Relaxed structures from a DFT study of the Ga vacancy at the Ga core of the 30° Shockley partial in GaSb (F-43m)

They can include metastable forms and reference structures, such as a clean host or a free molecule. Learned potentials proposed many of the starting structures, and made any amorphous part.

The defect in the dipole's cell (Ga287Sb288, charge -3), relaxed in r2SCAN:
575
Lattice="23.1983 -21.2788 1.0439 21.9976 21.2788 -0.9209 0 0 17.3492" pbc="T T T"
Sb 13.516 10.187 -0.382
Ga 31.075 11.056 -0.318
Sb 18.612 6.636 -0.193
Sb 26.141 6.606 -0.165
Ga 21.127 7.506 -0.16
Ga 28.639 7.491 -0.226
Sb 28.592 10.147 -0.23
Sb 21.091 10.164 -0.175
Ga 23.6 11.042 -0.172
Ga 16.044 11.06 -0.245
Sb 16.066 13.723 -0.216
Ga 26.094 14.587 -0.167
Sb 23.728 3.079 -0.073
Ga 26.239 3.944 -0.103
Ga 18.682 3.981 -0.121
Sb 23.594 13.701 -0.135
Ga 18.59 14.599 -0.143
Sb 26.12 17.245 -0.087
Sb 18.653 17.257 -0.058
Ga 21.175 18.154 -0.029
Sb 21.347 -0.449 0.078
Ga 16.466 0.45 0.062
Ga 23.846 0.421 0.059
Sb 14.02 -0.48 0.151
Ga 14.037 -3.144 0.305
Ga 29.073 -2.937 0.294
Sb 31.692 -7.479 0.443
Ga 11.608 -6.83 0.499
Ga 34.207 -6.517 0.548
Sb 11.628 -4.215 0.508
Sb 34.189 -3.844 0.462
Sb 9.078 -7.587 0.637
Ga 6.608 -3.129 0.771
Ga 36.733 -3.037 0.931
Sb 6.649 -0.449 0.933
Ga 4.213 0.486 1.043
Sb 44.59 -0.457 1.177
Ga 42.108 0.441 1.237
Sb 4.563 3.128 1.302
Sb 36.877 -0.387 1.389
Ga 7.119 3.999 1.373
Sb 7.177 6.66 1.478
Ga 37.261 4.026 1.605
Sb 37.332 6.671 1.644
Ga 9.715 7.515 1.694
Sb 12.362 3.049 1.834
Sb 34.785 3.17 1.777
Ga 32.349 7.537 1.773
Sb 32.338 10.184 1.819
Ga 12.257 11.112 1.76
Sb 32.376 -0.455 1.913
Ga 30.014 3.914 1.857
Sb 14.814 6.638 1.867
Sb 29.888 6.589 1.922
Sb 17.314 10.177 1.937
Ga 27.346 11.032 1.946
Sb 10.368 -0.672 2.005
Ga 14.871 3.978 1.953
Sb 22.384 6.619 2.017
Ga 17.336 7.518 1.96
Ga 24.891 7.493 2.001
Sb 24.847 10.151 1.992
Ga 19.832 11.052 1.991
Sb 19.841 13.711 2.028
Sb 27.332 13.686 1.982
Ga 22.352 14.595 2.045
Ga 27.666 0.382 2.085
Sb 19.951 3.09 2.072
Sb 27.497 3.061 2.064
Ga 22.461 3.961 2.078
Sb 22.401 17.254 2.132
Ga 24.907 18.153 2.11
Sb 25.149 -0.448 2.22
Ga 20.105 0.44 2.247
Ga 22.752 -17.266 2.343
Sb 17.613 -0.449 2.293
Ga 12.737 0.441 2.264
Sb 20.251 -18.17 2.373
Sb 22.824 -14.609 2.425
Ga 25.334 -13.717 2.439
Ga 22.827 -6.637 2.44
Sb 22.775 -3.985 2.374
Ga 17.756 -3.103 2.397
Ga 25.281 -3.098 2.37
Ga 17.822 -13.722 2.487
Sb 17.842 -11.068 2.516
Sb 25.366 -11.06 2.471
Ga 20.338 -10.18 2.47
Ga 27.88 -10.167 2.52
Sb 20.325 -7.526 2.456
Sb 27.882 -7.512 2.494
Ga 15.31 -6.665 2.535
Sb 15.273 -4.008 2.483
Sb 30.384 -3.95 2.468
Ga 30.395 -6.595 2.584
Ga 10.337 -3.263 2.615
Ga 32.89 -2.937 2.6
Ga 34.655 0.633 2.618
Sb 32.94 -11.085 2.689
Ga 12.841 -10.232 2.654
Sb 12.832 -7.586 2.692
Sb 35.472 -7.492 2.747
Ga 7.826 -6.716 2.823
Sb 7.841 -4.071 2.885
Ga 38.004 -6.643 2.986
Ga 8.112 0.458 2.992
Sb 38.056 -3.984 3.067
Ga 40.601 -3.126 3.164
Sb 3.049 -0.455 3.216
Ga 0.573 0.457 3.279
Sb 40.863 -0.469 3.387
Ga 38.381 0.388 3.473
Sb 8.431 3.075 3.527
Sb 38.515 3.08 3.714
Ga 36.091 7.538 3.833
Ga 10.999 3.893 3.925
Ga 33.596 4.125 3.944
Sb 10.995 6.583 3.896
Sb 33.576 6.745 3.958
Ga 13.518 7.507 4.01
Sb 13.518 10.184 3.957
Ga 31.092 11.043 4.01
Sb 31.187 3.035 4.097
Sb 18.605 6.628 4.145
Ga 28.65 7.496 4.087
Sb 28.599 10.154 4.102
Ga 16.042 11.065 4.094
Sb 16.059 13.73 4.125
Ga 31.332 0.32 4.219
Sb 16.156 3.091 4.166
Ga 26.233 3.95 4.207
Ga 18.675 3.971 4.22
Sb 26.15 6.612 4.167
Ga 21.121 7.503 4.177
Sb 21.091 10.162 4.161
Ga 23.601 11.044 4.164
Sb 23.605 13.705 4.201
Ga 18.583 14.599 4.2
Ga 26.109 14.594 4.169
Sb 26.157 17.255 4.246
Sb 23.728 3.083 4.259
Sb 18.637 17.257 4.292
Ga 21.155 18.153 4.315
Sb 21.4 -0.449 4.404
Sb 28.813 -0.447 4.378
Ga 16.298 0.445 4.431
Ga 23.894 0.429 4.374
Sb 23.992 -18.158 4.505
Ga 26.513 -17.255 4.522
Ga 21.514 -3.102 4.532
Sb 13.794 -0.474 4.546
Ga 18.996 -17.28 4.559
Sb 19.069 -14.62 4.636
Sb 26.59 -14.598 4.611
Ga 21.567 -13.726 4.602
Sb 21.592 -11.067 4.636
Ga 24.098 -10.177 4.636
Sb 24.089 -7.523 4.619
Ga 19.072 -6.646 4.626
Ga 26.601 -6.636 4.646
Sb 19.02 -3.992 4.564
Sb 26.555 -3.986 4.567
Ga 14.01 -3.125 4.646
Ga 29.071 -3.084 4.593
Ga 29.115 -13.712 4.68
Sb 29.155 -11.05 4.703
Ga 16.593 -10.19 4.696
Sb 16.579 -7.538 4.689
Sb 14.11 -11.101 4.788
Ga 31.683 -10.161 4.832
Sb 31.7 -7.491 4.775
Ga 11.545 -6.656 4.845
Sb 34.262 -3.894 4.793
Ga 34.227 -6.564 4.891
Sb 11.523 -3.983 4.861
Sb 9.071 -7.582 4.974
Ga 6.668 -3.142 5.102
Ga 34.86 0.681 5.13
Sb 6.917 -0.474 5.209
Ga 36.814 -3.089 5.256
Ga 4.416 0.458 5.333
Sb 44.503 -0.456 5.544
Ga 42.019 0.445 5.617
Sb 4.592 3.116 5.628
Sb 37.16 -0.464 5.667
Ga 7.134 3.99 5.691
Sb 7.189 6.654 5.803
Ga 37.32 4.045 5.904
Sb 34.855 3.183 6.047
Sb 37.35 6.686 5.981
Ga 9.723 7.51 6.027
Ga 12.261 11.101 6.103
Sb 12.322 3.03 6.191
Sb 14.802 6.621 6.21
Ga 32.351 7.554 6.162
Sb 32.335 10.196 6.176
Ga 29.962 3.945 6.259
Ga 14.851 3.954 6.298
Sb 29.881 6.612 6.258
Ga 17.327 7.507 6.298
Ga 24.892 7.491 6.334
Sb 24.846 10.149 6.329
Sb 17.311 10.168 6.272
Ga 19.831 11.045 6.326
Ga 27.346 11.025 6.282
Sb 27.326 13.679 6.326
Sb 32.733 -0.386 6.412
Sb 19.957 3.09 6.408
Sb 27.466 3.076 6.4
Ga 22.465 3.962 6.416
Sb 22.385 6.619 6.352
Sb 19.846 13.705 6.36
Ga 22.356 14.594 6.377
Ga 24.916 18.16 6.433
Ga 20.134 0.439 6.546
Ga 27.601 0.418 6.547
Sb 22.411 17.253 6.458
Sb 17.648 -0.454 6.564
Sb 25.109 -0.455 6.585
Sb 20.235 -18.166 6.713
Ga 22.742 -17.264 6.684
Sb 22.774 -3.985 6.717
Ga 17.758 -3.107 6.722
Ga 25.281 -3.106 6.716
Sb 22.819 -14.607 6.765
Ga 17.839 -13.713 6.82
Ga 25.329 -13.71 6.779
Sb 25.367 -11.053 6.809
Ga 20.344 -10.176 6.811
Sb 20.325 -7.522 6.8
Sb 27.89 -7.506 6.832
Ga 22.828 -6.638 6.782
Sb 15.276 -4.013 6.803
Sb 30.382 -3.946 6.812
Ga 12.568 0.425 6.765
Sb 17.847 -11.061 6.857
Ga 27.885 -10.164 6.861
Ga 15.317 -6.668 6.86
Ga 30.413 -6.605 6.915
Ga 32.907 -3.01 6.867
Sb 32.944 -11.091 7.028
Ga 12.843 -10.234 6.956
Sb 12.835 -7.59 6.955
Sb 35.474 -7.505 7.1
Ga 10.306 -3.258 7.14
Ga 7.819 -6.729 7.167
Ga 38.003 -6.647 7.338
Sb 7.817 -4.087 7.258
Sb 38.051 -3.985 7.444
Ga 40.589 -3.116 7.519
Sb 3.105 -0.447 7.474
Ga 7.938 0.484 7.499
Ga 0.627 0.459 7.553
Sb 10.289 -0.664 7.752
Sb 40.765 -0.451 7.783
Ga 38.27 0.473 7.914
Sb 8.392 3.097 7.885
Sb 38.498 3.135 8.071
Sb 10.985 6.588 8.24
Ga 36.097 7.552 8.173
Ga 10.977 3.903 8.275
Ga 33.64 3.991 8.277
Sb 33.615 6.654 8.293
Sb 13.519 10.18 8.299
Ga 13.513 7.505 8.35
Ga 28.638 7.484 8.44
Sb 28.593 10.142 8.44
Ga 16.047 11.055 8.431
Ga 31.076 11.053 8.355
Sb 16.174 3.088 8.501
Sb 31.172 3.109 8.47
Sb 18.611 6.636 8.482
Sb 26.138 6.61 8.509
Ga 21.126 7.506 8.514
Sb 21.091 10.164 8.5
Ga 23.599 11.042 8.502
Sb 16.071 13.718 8.46
Sb 23.594 13.702 8.54
Ga 18.594 14.596 8.531
Ga 26.094 14.589 8.507
Ga 31.422 0.464 8.568
Sb 23.722 3.079 8.602
Ga 18.682 3.981 8.554
Ga 26.226 3.952 8.571
Sb 26.119 17.246 8.587
Sb 18.66 17.254 8.62
Ga 21.18 18.154 8.647
Sb 28.919 -0.44 8.709
Ga 16.465 0.449 8.738
Ga 23.854 0.424 8.742
Sb 24.005 -18.157 8.832
Ga 26.525 -17.257 8.847
Sb 14.019 -0.48 8.826
Sb 21.353 -0.448 8.757
Ga 19.002 -17.274 8.906
Sb 26.596 -14.6 8.939
Ga 21.569 -13.722 8.943
Sb 19.007 -3.986 8.904
Sb 26.566 -3.975 8.91
Ga 21.505 -3.101 8.873
Sb 19.069 -14.614 8.978
Ga 29.123 -13.723 9.011
Sb 21.599 -11.064 8.975
Sb 29.157 -11.057 9.041
Ga 16.585 -10.19 9.036
Ga 24.105 -10.172 8.976
Sb 16.564 -7.535 9.03
Sb 24.099 -7.517 8.957
Ga 19.06 -6.642 8.967
Ga 26.613 -6.629 8.986
Ga 14.036 -3.144 8.98
Ga 29.086 -3.087 8.953
Sb 14.09 -11.073 9.128
Sb 31.692 -7.49 9.121
Sb 34.223 -3.871 9.133
Ga 31.682 -10.164 9.168
Ga 11.607 -6.831 9.173
Ga 34.214 -6.551 9.225
Sb 11.627 -4.215 9.183
Sb 9.077 -7.59 9.311
Ga 6.607 -3.129 9.445
Ga 36.772 -3.039 9.606
Sb 6.647 -0.449 9.607
Ga 4.21 0.486 9.718
Sb 44.599 -0.457 9.848
Ga 42.121 0.443 9.907
Sb 4.562 3.128 9.977
Ga 7.118 3.998 10.048
Sb 36.935 -0.392 10.054
Sb 7.177 6.66 10.155
Ga 37.298 4.042 10.285
Sb 37.345 6.685 10.325
Ga 9.715 7.515 10.371
Ga 12.258 11.111 10.437
Sb 12.361 3.048 10.509
Sb 34.818 3.21 10.484
Sb 14.815 6.636 10.544
Ga 32.361 7.546 10.472
Sb 32.338 10.191 10.497
Ga 14.871 3.977 10.629
Sb 29.887 6.62 10.606
Ga 17.336 7.517 10.636
Sb 17.315 10.176 10.614
Ga 27.347 11.03 10.619
Sb 10.366 -0.673 10.68
Sb 19.952 3.09 10.747
Ga 29.97 3.958 10.688
Sb 22.383 6.619 10.692
Ga 24.89 7.493 10.682
Sb 24.847 10.151 10.666
Ga 19.832 11.052 10.666
Sb 19.841 13.711 10.705
Sb 27.331 13.685 10.654
Ga 22.352 14.595 10.721
Sb 32.507 -0.416 10.841
Sb 27.476 3.079 10.751
Ga 22.461 3.962 10.761
Sb 22.402 17.254 10.809
Ga 24.907 18.154 10.785
Sb 25.16 -0.447 10.907
Ga 12.735 0.44 10.939
Ga 20.107 0.439 10.926
Ga 27.672 0.423 10.899
Sb 20.256 -18.168 11.047
Ga 22.756 -17.264 11.017
Sb 17.614 -0.448 10.967
Sb 22.827 -14.607 11.1
Ga 25.337 -13.716 11.114
Sb 25.367 -11.058 11.148
Ga 20.345 -10.174 11.146
Sb 20.33 -7.52 11.131
Ga 22.834 -6.633 11.119
Sb 22.781 -3.979 11.051
Ga 17.756 -3.103 11.073
Ga 25.291 -3.098 11.065
Ga 17.835 -13.714 11.164
Sb 17.848 -11.061 11.192
Ga 27.883 -10.169 11.198
Sb 27.881 -7.511 11.176
Ga 15.311 -6.664 11.21
Sb 15.273 -4.008 11.157
Sb 30.36 -3.956 11.178
Ga 32.875 -3.025 11.234
Ga 12.844 -10.23 11.332
Ga 30.399 -6.612 11.265
Ga 10.336 -3.263 11.289
Ga 34.823 0.698 11.336
Sb 32.94 -11.085 11.369
Sb 12.832 -7.584 11.366
Sb 35.473 -7.49 11.434
Ga 7.826 -6.718 11.498
Sb 7.841 -4.072 11.559
Ga 38.008 -6.648 11.66
Ga 8.11 0.458 11.667
Sb 38.059 -3.99 11.752
Ga 40.606 -3.127 11.84
Sb 3.047 -0.455 11.892
Ga 0.571 0.458 11.957
Sb 40.892 -0.472 12.06
Ga 38.421 0.388 12.153
Sb 8.431 3.075 12.203
Sb 38.527 3.081 12.398
Ga 36.098 7.544 12.518
Ga 10.999 3.892 12.6
Sb 10.995 6.582 12.572
Sb 13.517 10.186 12.634
Ga 33.614 4.136 12.664
Sb 33.584 6.753 12.653
Ga 13.518 7.508 12.685
Ga 31.093 11.046 12.692
Sb 16.156 3.091 12.84
Sb 18.605 6.628 12.821
Sb 26.149 6.612 12.845
Ga 28.645 7.505 12.788
Sb 21.092 10.162 12.836
Sb 28.598 10.161 12.777
Ga 23.601 11.044 12.84
Ga 16.041 11.066 12.77
Sb 16.057 13.731 12.803
Ga 26.109 14.593 12.843
Sb 23.73 3.082 12.938
Sb 31.193 3.085 12.857
Ga 18.676 3.971 12.896
Ga 26.235 3.951 12.932
Ga 21.122 7.503 12.854
Sb 23.605 13.705 12.875
Ga 18.581 14.599 12.876
Sb 26.157 17.255 12.921
Sb 18.634 17.257 12.972
Ga 21.152 18.153 12.991
Sb 21.408 -0.447 13.079
Sb 28.854 -0.416 13.141
Ga 16.297 0.445 13.106
Ga 23.906 0.429 13.074
Ga 31.373 0.394 13.119
Sb 23.992 -18.156 13.181
Ga 19.005 -17.278 13.235
Ga 26.513 -17.253 13.198
Sb 19.023 -3.99 13.238
Ga 21.517 -3.099 13.211
Sb 13.793 -0.475 13.22
Sb 19.074 -14.617 13.314
Sb 26.591 -14.596 13.287
Ga 21.571 -13.722 13.278
Sb 21.596 -11.063 13.312
Ga 24.102 -10.171 13.313
Sb 24.095 -7.516 13.298
Ga 19.074 -6.643 13.302
Ga 26.607 -6.624 13.332
Sb 26.565 -3.972 13.259
Ga 14.01 -3.125 13.321
Ga 29.08 -3.059 13.325
Ga 29.115 -13.708 13.356
Sb 29.156 -11.045 13.382
Ga 16.596 -10.186 13.373
Sb 16.581 -7.535 13.364
Sb 14.114 -11.096 13.466
Ga 31.682 -10.149 13.509
Sb 31.699 -7.475 13.464
Ga 11.545 -6.655 13.521
Sb 11.523 -3.982 13.535
Sb 34.222 -3.843 13.491
Sb 9.071 -7.581 13.649
Ga 34.219 -6.523 13.56
Ga 6.668 -3.142 13.776
Ga 34.83 0.602 13.837
Ga 36.801 -3.07 13.922
Sb 6.915 -0.473 13.884
Ga 4.414 0.458 14.009
Sb 44.503 -0.456 14.225
Sb 37.179 -0.454 14.331
Ga 42.02 0.446 14.303
Sb 4.591 3.117 14.303
Ga 7.133 3.991 14.366
Sb 7.189 6.656 14.478
Ga 37.307 4.041 14.581
Sb 34.862 3.144 14.74
Sb 37.351 6.683 14.663
Ga 9.722 7.515 14.7
Ga 12.255 11.119 14.772
Sb 12.323 3.03 14.865
Sb 14.802 6.622 14.885
Sb 29.879 6.622 14.945
Ga 32.348 7.557 14.858
Sb 17.31 10.169 14.947
Sb 32.338 10.199 14.855
Ga 14.852 3.955 14.973
Sb 22.387 6.618 15.027
Ga 17.327 7.508 14.973
Ga 24.894 7.491 15.016
Sb 24.846 10.149 15.003
Ga 19.831 11.046 15.002
Ga 27.345 11.026 14.962
Sb 19.844 13.705 15.036
Sb 27.326 13.68 15
Sb 19.958 3.091 15.082
Sb 27.495 3.067 15.089
Ga 22.466 3.961 15.097
Ga 30.002 3.965 15.081
Ga 22.355 14.594 15.052
Sb 22.41 17.253 15.133
Ga 24.916 18.159 15.108
Sb 17.648 -0.453 15.236
Ga 20.132 0.44 15.219
Sb 25.14 -0.441 15.271
Sb 32.771 -0.163 15.331
Sb 20.235 -18.165 15.393
Ga 22.742 -17.263 15.361
Sb 22.82 -14.605 15.441
Sb 22.778 -3.981 15.393
Ga 17.759 -3.107 15.396
Ga 25.283 -3.09 15.41
Ga 12.569 0.424 15.44
Ga 27.657 0.4 15.38
Ga 17.837 -13.713 15.497
Ga 25.33 -13.705 15.454
Sb 17.848 -11.061 15.533
Sb 25.37 -11.047 15.486
Ga 20.344 -10.174 15.487
Ga 27.887 -10.149 15.538
Sb 20.327 -7.521 15.475
Sb 27.899 -7.489 15.514
Ga 15.318 -6.667 15.535
Ga 22.828 -6.633 15.461
Sb 15.277 -4.011 15.477
Sb 30.397 -3.891 15.532
Ga 32.892 -2.826 15.545
Ga 12.843 -10.231 15.634
Sb 12.837 -7.588 15.631
Ga 30.415 -6.552 15.599
Sb 32.942 -11.085 15.702
Sb 35.463 -7.485 15.771
Ga 7.82 -6.728 15.843
Ga 10.307 -3.258 15.814
Sb 7.818 -4.086 15.933
Ga 37.994 -6.637 16.012
Sb 38.031 -3.978 16.119
Ga 40.572 -3.115 16.192
Sb 3.104 -0.448 16.152
Ga 0.625 0.458 16.234
Ga 7.939 0.485 16.173
Sb 10.29 -0.664 16.427
Sb 40.749 -0.45 16.464
Ga 38.246 0.467 16.605
Sb 8.392 3.098 16.559
Sb 38.489 3.131 16.748
Ga 36.071 7.538 16.846
Ga 10.978 3.904 16.949
Ga 33.503 3.92 16.932
Sb 10.984 6.59 16.913
Sb 33.604 6.603 16.966
Ga 13.512 7.511 17.022
Sb 31.155 2.765 17.112
Sb 16.175 3.089 17.176
Sb 29.226 -0.292 17.421
Sb 24.003 -18.157 17.508
Ga 26.523 -17.256 17.522
Ga 21.502 -3.101 17.546
Ga 18.992 -17.278 17.584
Sb 26.596 -14.599 17.614
Ga 21.564 -13.724 17.619
Sb 21.597 -11.066 17.65
Sb 24.101 -7.515 17.632
Ga 19.057 -6.643 17.641
Sb 19.006 -3.988 17.578
Sb 26.589 -3.955 17.585
Sb 19.066 -14.617 17.654
Ga 29.122 -13.719 17.685
Sb 29.157 -11.053 17.714
Ga 16.579 -10.194 17.71
Ga 24.101 -10.17 17.651
Sb 16.563 -7.538 17.704
Ga 26.611 -6.606 17.662
Sb 14.085 -11.083 17.802
Ga 31.68 -10.151 17.84
